Computed values

DFT (PBEsol) gives LaMgCd intermetallic (P-6m2) a total magnetic moment per atom of 0.00 μB/atom.